- InTeH (P1), Zr(In) center (site 2 of 2), 1/8 substitution: r2SCAN+D3(BJ) calculated widest band gap in the vicinity of the Fermi level 0.562 eV, calculated gap between the highest occupied and lowest unoccupied levels 0.190 eV
- CsLaCdTe3 (Cmcm), Se(Te) center (4-fold site), 1/18 substitution: EV93 calculated widest band gap in the vicinity of the Fermi level 2.155 eV, calculated gap between the highest occupied and lowest unoccupied levels 2.155 eV